Simulation summary

Ru(0001) precovered with 1/4 ML O in hcp hollow sites (2×2) after adsorption of 11.9 Cl atoms per nm², removal of one surface atom as RuCl(g), surface unit cell of 1.01 nm² / RPBE//r2SCAN+rVV10 (remark: not checked against measurements; a rebuilt layer, which a real surface needn't reach; an upper bound) / ΔE_removal at the most favorable site found, with any ligands drawn from the surface 4.21 eV